Calculated properties

When tetragonal CsKMgTe₂ (space group P4̄m2) is calculated with DFT (PBEsol), the G_VRH is 6.77 GPa, the Young's modulus (Voigt–Reuss–Hill average) is 18.29 GPa, the stiffness matrix element C11 is 29.19 GPa, the stiffness matrix element C12 is 14.69 GPa and the stiffness matrix element C13 is 15.11 GPa.